According to HSE06 hybrid DFT, Ni2Al in Fd-3m has a volume of 11.8 Å³/atom.